According to GGA-PBEsol, SrMg5P4 (space group P-3m1) has a harmonic average of the effective mass of holes over crystal directions of 0.306 m_0.

At the r²SCAN level, K2SrPbSi2O7 (space group P3) (remark: doubtful) shows a harmonic average of the effective mass of holes over crystal directions of 6.390 m_0.

According to r²SCAN, Cd2Sn2S3Se (space group R-3m) (remark: doubtful: the gap is so narrow that the bands may be inverted) has a harmonic average of the effective mass of holes over crystal directions of 0.401 m_0.

According to GGA-PBEsol, BaLuAgS3 (space group Cmcm) (-1% biaxial strain in the (001) plane) has a harmonic average of the effective mass of holes over crystal directions of 0.515 m_0.

At the r²SCAN+D3(BJ) level, ordered In0.25Ga0.75Se (space group R3m) (on the lattice of InGa3S4) shows a harmonic average of the effective mass of holes over crystal directions of 0.315 m_0.

At the r²SCAN+D3(BJ) level, C7H7ClO4 (space group P-1) (remark: doubtful) shows a harmonic average of the effective mass of holes over crystal directions of 5.072 m_0.

At the rev-vdW-DF2 level, COS (space group R3m) (at 4.5 GPa) shows a harmonic average of the effective mass of holes over crystal directions of 2.532 m_0.

According to HSE06, Sn2NiF6 (space group P-3) (spins ferromagnetic) has a harmonic average of the effective mass of holes over crystal directions of 3.861 m_0 and a largest on-site spin moment of 1.794 μB.

According to LDA, C2H4O2SSe (space group Pc) (at 1.5 GPa) has a harmonic average of the effective mass of holes over crystal directions of 1.343 m_0.

At the GGA-PBEsol level, Na2SnBrI3 (space group I4mm) (at 6 GPa) (remark: doubtful: the k-mesh, or the interpolation on it, may be too coarse) shows a harmonic average of the effective mass of holes over crystal directions of 0.138 m_0.

According to GGA-PBEsol, Na3TaS4 (space group I-42m) has a harmonic average of the effective mass of holes over crystal directions of 3.459 m_0.

According to HSE06, BaTl2Se2O8 (space group R-3m) (remark: doubtful) has a harmonic average of the effective mass of holes over crystal directions of 2.726 m_0.

According to TASK, Mg2C (space group Fm-3m) (-2.25% biaxial strain in the (001) plane) has a harmonic average of the effective mass of holes over crystal directions of 0.709 m_0.

According to rVV10, C15H15N3O2 (space group P-1) (at 1 GPa) has a harmonic average of the effective mass of holes over crystal directions of 2.405 m_0.

At the r²SCAN+rVV10 level, C8H6BrN3O2 (space group P-1) (remark: doubtful: the cell isn't fully relaxed) shows a harmonic average of the effective mass of holes over crystal directions of 2.474 m_0.

At the r²SCAN level, BaSrGa4O8 (space group P1) (on the lattice of BaSrAl4O8) shows a harmonic average of the effective mass of holes over crystal directions of 1.333 m_0.

At the r²SCAN level, HfV2WO10 (space group P4) (at 10 GPa) (remark: doubtful) shows a harmonic average of the effective mass of holes over crystal directions of 0.568 m_0.

At the SCAN level, CdBe4S3Te2 (space group Imm2) shows a harmonic average of the effective mass of holes over crystal directions of 0.449 m_0.

At the SCAN+rVV10 level, BaMgPH (space group P4/nmm) shows a harmonic average of the effective mass of holes over crystal directions of 0.756 m_0.

At the GGA-PBEsol level, CsCdCoH6 (space group P312) (at 3 GPa) (remark: doubtful) shows a harmonic average of the effective mass of holes over crystal directions of 7.801 m_0.

At the MS1 level, Pb2ZrSnO6 (space group Pmm2) shows a harmonic average of the effective mass of holes over crystal directions of 1.016 m_0.

At the MGGAC level, Al2Se3S2 (space group Cm) (+2% uniaxial strain along [010]) shows a harmonic average of the effective mass of holes over crystal directions of 1.322 m_0.

According to mBJ, BiSbOSe2 (space group Cmc21) has a harmonic average of the effective mass of holes over crystal directions of 0.530 m_0.

According to r²SCAN, SrCaHf2O6 (space group P4/mmm) (remark: doubtful) has a harmonic average of the effective mass of holes over crystal directions of 1.257 m_0.

According to GGA-PBEsol, Cs2PdTe2 (space group Immm) has a harmonic average of the effective mass of holes over crystal directions of 0.625 m_0.

At the BLYP+D3 level, ordered SrSe0.25Te0.75 (space group Cmmm) (+2.4% uniaxial strain along [100], other dimensions held) shows a harmonic average of the effective mass of holes over crystal directions of 0.399 m_0.

According to SCAN+rVV10, LiGaC4N4 (space group P-43m) has a harmonic average of the effective mass of holes over crystal directions of 3.145 m_0.

At the vdW-DF2 level, AlBNP (space group C2/m) (at 5 GPa) shows a harmonic average of the effective mass of holes over crystal directions of 0.950 m_0.

According to BEEF-vdW, BaMnWO6 (space group P312) has a harmonic average of the effective mass of holes over crystal directions of 1.996 m_0 and a largest on-site spin moment of 2.787 μB.

According to r²SCAN, Li10SiP2Se12 (space group P42mc) (-1% uniaxial strain along [100]) (remark: doubtful) has a harmonic average of the effective mass of holes over crystal directions of 2.781 m_0.

At the GGA-PBEsol level, La2Sc3GaN6 (space group Pm) (remark: doubtful: the gap is so narrow that the bands may be inverted) shows a harmonic average of the effective mass of holes over crystal directions of 0.978 m_0.

According to rVV10, C10H4Br4N2 (space group Cc) (at 4 GPa) (remark: doubtful) has a harmonic average of the effective mass of holes over crystal directions of 4.869 m_0.